formula	space group	system	functional	remark	result
surface reaction WHO₂Cl* + H* ⟶ WO₂Cl* + H₂* on the W(110) slab	-	-	harmonic transition-state theory on RPBE//rev-vdW-DF2	probably too high; only an estimate, as no saddle converged	log10 of the forward rate coefficient in s⁻¹ per surface site at 200 °C, for unit coverages of the reactants -1.1; log10 of the forward rate coefficient in s⁻¹ per surface site at 300 °C, for unit coverages of the reactants 1.8; log10 of the forward rate coefficient in s⁻¹ per surface site at 400 °C, for unit coverages of the reactants 3.9; log10 of the site-normalized backward rate constant in s⁻¹ at unit coverages, 300 °C 4.5
underdense amorphous InGaZnO₄ of density 4.75 g/cm³	-	O atom (bonded to 1 In and 3 Zn at 1.98 to 2.12 Å), quenched sample no. 5, free of defects	LAK on r2SCAN geometries	such values missed their lab check; a learned potential made the glass	C_Q (e²qQ/h) of ¹⁷O -3.01 MHz
reaction CF₂BrI(g) + e⁻ → CFBrI⁻(g) + F(g)	-	-	CCSD(T)//ωB97X-D3(BJ)	not checked against measurements	thermodynamic threshold energy at 0 K 2.31 eV
free-standing (011) slab of polar orthorhombic (Pca21) ZrO₂ with 8 cation layers	-	ε_biaxial = +3%, 1 OH⁻(ads) on P+ and 1 H⁺(ads) on P− per cell of area 40 Å², polar axis ∥ [001]	r2SCAN+rVV10	not checked against measurements; includes the effect of the field from its faces' net charge	excess energy per surface area (mean of both faces, relative to the equally strained crystal and free H2O at 0 K) 1.355 J/m²; energy relative to the bulk monoclinic (P21/c) phase without strain and free H2O at 0 K 520.7 meV per cation
gaseous Co(HCOO)(acac)	-	acac: acetylacetonate	ωB97M-V//ωB97X-D3(BJ)	-	ground-state spin degeneracy 2S+1 4
interstitial F atom in the subsurface layers of the Al/Sc-terminated Al₃Sc(111) slab	-	fluorine overlayer of 10.3 atoms/nm² (9 per cell), most loosely bound atom at its most stable interstitial site within a depth of 2.15 Å, others left adsorbed	rev-vdW-DF2	-	signed vertical distance of F above the clean slab's top atoms -0.62 Å; minimum F–Al interatomic distance 1.94 Å; minimum F–Sc interatomic distance 2.17 Å; distance d_F–F to the nearest neighbouring F of the overlayer 2.40 Å; q_Bader(F) -1.04 e
a Si dangling bond (backed by two Si and one O) near the interface of HfO2/nitrided SiO2 on Si(001)	-	0.4 Å into the Si from interface 4, the lower (001) face of Si against SiO2, total charge 0, reaction: Si• + H2 → Si-H + H	HSE06	one path at one site in one model; the released atom ends up bonded, not free; more than one step, with one saddle converged; this method missed its lab check	apparent reaction barrier measured from the isolated neutral dangling bond and gaseous H₂ 0.98 eV
Co(0001) (clean surface)	-	tetrakis(dimethylamido)hafnium adsorbed on a full inhibitor layer of butanethiol (bound by BuSH → C4H9S* + ½ H2; 6.1 per nm²), 1.47 nm² periodic slab model	transition-state theory on optB88-vdW//r2SCAN+rVV10	not checked against measurements; with estimated vibrations	common logarithm of k_des in s⁻¹ for the molecularly adsorbed species leaving intact at 150 °C 12.2
gas-phase dissociation TaF5(NHMe2)⁺ (in loosely held pieces) → TaF5⁺ + HNMe2	-	-	ωB97M-V//ωB97X-D3(BJ)	not checked against measurements	reaction energy for dissociation at 0 K 5.63 eV
NbAs	I41md	free-standing 0.52 nm thick (100) film, 3 atomic layers, 300 K, current along [010], by projection on atomic spheres	r²SCAN	magnetic here, unlike the bulk, perhaps spuriously	proportion of the total ballistic conductance G_bal on the Nb and As atoms of plane 1 from the top 35.4 %; proportion of the total ballistic conductance G_bal on the Nb and As atoms of plane 2 from the top 29.3 %
monoclinic HfO₂	-	interstitial molybdenum, N↑ − N↓ equivalent to 1 μB at q = +3 and 2 μB at q = +2, higher-lying local minimum at q = +3	HISS	such barriers missed their lab check, and real ones can be far lower	classical electron capture barrier at charge +3 from the configuration coordinate diagram 1.61 eV; Marcus-theory energy barrier to electron capture, initial charge +3 1.48 eV
a-In-Zn-O (cation ratio In:Zn = 1:3)	-	O atom (bonded to 3 In and 1 Zn; 3.33 Å from the defect) at interstitial H (charge +1; as a hydroxyl; nearest metals Zn at 2.5 Å, Zn at 2.5 Å, Zn at 2.5 Å, Zn at 2.6 Å and Zn at 2.7 Å)	r²SCAN	not checked against measurements; a learned potential made the glass; without the cell's charged background, about 0.2 eV higher per unit of positive charge; with the core hole its sign may differ	ΔE_B(O 1s, initial state) with respect to the pristine-film O average 0.27 eV; O 1s binding energy shift without final-state effects, relative to the same atom in the absence of the defect 0.04 eV